First-principles data

Q: What does LDA give for BiSb$_{3}$S$_{6}$ (Cm) (remark: doubtful: it includes the strain energy of another functional's geometry)?
A: The Sb$_{2}$S$_{3}$–Bi$_{2}$S$_{3}$ mixing energy (C2/m endmembers as reference) is 7.140 meV per atom.

Q: What does r2SCAN+D3(BJ) give for BiSbS$_{3}$ (Cm) (remark: doubtful: the cell and its end members may not have kept one structure)?
A: The Sb$_{2}$S$_{3}$–Bi$_{2}$S$_{3}$ mixing energy (C2/m endmembers as reference) is 3.883 meV per atom.